reconstructed amorphous Al2O3 with OH, plus 5.4 HCl per nm², recoil ejection of AlCl3 from the surface, kick along the outward normal to the group AlCl3 as a whole, which has 1 Al-O bond to the surface and whose Al lies 1.57 Å below the highest atom, 1.11 nm² cell at 0 K, one trajectory after a recoil of 5.273 eV by r2SCAN molecular dynamics (remark: may be off, as the trajectory didn't conserve energy well; a learned potential made the glass) => magnetic moment summed over the atomic spheres of the AlCl$_3$ at 19.3 fs 0.00 μ_B, magnetic moment summed over the atomic spheres of the AlCl$_3$ at 41.8 fs 0.00 μ_B, magnetic moment summed over the atomic spheres of the AlCl$_3$ at 73.3 fs 0.00 μ_B, magnetic moment summed over the atomic spheres of the AlCl$_3$ at 158.8 fs 0.00 μ_B, magnetic moment summed over the atomic spheres of the AlCl$_3$ at 337.3 fs 0.00 μ_B, magnetic moment summed over the atomic spheres of the AlCl$_3$ at 464.8 fs 0.00 μ_B